DFT results

With DFT (PBEsol), we obtain for polar orthorhombic (Pca21) Hf0.5Zr0.5O2 with Ge on 6.25% of the cation sites ((111) film at +2% biaxial strain, one quasi-random Hf15Zr15Ge2O64 cell, uniform polarization reversal with the polar and spacer layers swapping roles) (remark: not checked against measurements; another path to the same state is lower) an energy barrier to polarisation reversal, ΔE_b of 36.4 meV per formula unit.
Calculations on wurtzite-structure Al0.75Sc0.25N with 8.33% of its cation sites occupied by La ((0001) film at 0% biaxial strain, one quasi-random Al32Sc12La4N48 cell, lowest unconstrained path found for polarization reversal in 48 formula units) with r2SCAN meta-GGA (remark: not checked against measurements) yield an energy barrier to polarisation reversal, ΔE_b of 58.8 meV per formula unit.